Computed values

Compound  Case  Theory  Remark  ¹⁷O C_Q [MHz]  EFG tensor asymmetry
low-density amorphous InGaZnO4 (4.75 g/cm³)  O atom (bonded to 2 In and 1 Zn at 1.94 to 2.10 Å), defect-free, quenched sample 7  r2SCAN meta-GGA  such values missed their lab check; a learned potential made the glass  4.22  0.74